DFT results

Within r²SCAN+U, Na₂CuHgF₆ (space group P2₁/c) is found to have a minimum Cu–F interatomic distance of 1.91 Å, a minimum Hg–F interatomic distance of 2.13 Å and a minimum Na–F interatomic distance of 2.27 Å. Within r²SCAN+U, hexagonal thulium orthoferrite (space group P6₃cm) is found to have a minimum Fe–O interatomic distance of 1.92 Å and a minimum Tm–O interatomic distance of 2.22 Å. Within r²SCAN+U, SrLaNiO₄ (space group Cmcm) is found to have a minimum Ni–O interatomic distance of 1.91 Å, a minimum La–O interatomic distance of 2.40 Å and a minimum Sr–O interatomic distance of 2.45 Å. CrMo₂S₄ (space group C2/c) was studied in r2SCAN, where its minimum Mo–S interatomic distance equals 2.35 Å and its minimum Cr–S interatomic distance equals 2.46 Å. Within r²SCAN+rVV10, C₇H₇FN₂S (space group P2₁/c) is found to have a minimum H–N interatomic distance of 1.01 Å, a minimum C–H interatomic distance of 1.08 Å, a minimum C–N interatomic distance of 1.33 Å, a minimum C–F interatomic distance of 1.35 Å, a NN C–C separation of 1.38 Å and a minimum C–S interatomic distance of 1.70 Å. Cu₂Au (space group I4/mmm) was studied in r2SCAN, where its NN Cu–Cu separation equals 2.50 Å and its minimum Cu–Au interatomic distance equals 2.66 Å. Within r²SCAN+rVV10, C₉H₁₀N₂O₄ (space group P1̄) is found to have a NN C–C separation of 1.37 Å. Within r2SCAN, TaFe₃ (space group R3m) is found to have a NN Fe–Fe separation of 2.39 Å and a minimum Ta–Fe interatomic distance of 2.76 Å. Within r2SCAN, Ca₂Rh₂Ge (space group Fdd2) is found to have a minimum Rh–Ge interatomic distance of 2.40 Å and a minimum Ca–Rh interatomic distance of 2.98 Å. Cu₅PSe₄Cl₂ (space group Amm2) was studied in r2SCAN, where its minimum P–Se interatomic distance equals 2.23 Å, its minimum Cu–Se interatomic distance equals 2.38 Å and its minimum Cu–Cl interatomic distance equals 2.39 Å. Sc₂AgAl₃ (space group Fmmm) was studied in r2SCAN, where its minimum Ag–Al interatomic distance equals 2.58 Å, its minimum Sc–Al interatomic distance equals 3.03 Å and its minimum Sc–Ag interatomic distance equals 3.04 Å. Within r2SCAN, UPdGa (space group P6̄2m) is found to have a minimum Pd–Ga interatomic distance of 2.66 Å and a minimum U–Pd interatomic distance of 2.95 Å. Within r²SCAN+rVV10, Rb3NdY2S6 (space group C2/m) is found to have a minimum Y–S interatomic distance of 2.77 Å, a minimum Nd–S interatomic distance of 2.85 Å and a minimum Rb–S interatomic distance of 3.27 Å. Within r²SCAN+rVV10, K3PmDy2S6 (space group C2/m) is found to have a minimum Dy–S interatomic distance of 2.76 Å, a minimum Pm–S interatomic distance of 2.82 Å and a minimum K–S interatomic distance of 3.14 Å. Within r2SCAN, HfTi3C2Se2 (space group P3m1) is found to have a minimum Ti–C interatomic distance of 2.19 Å, a minimum Hf–C interatomic distance of 2.26 Å and a minimum Ti–Se interatomic distance of 2.63 Å. Li₇Sr₂CuN₄ (space group Imm2) was studied in r2SCAN, where its minimum Cu–N interatomic distance equals 1.85 Å, its minimum Li–N interatomic distance equals 1.86 Å and its minimum Sr–N interatomic distance equals 2.62 Å.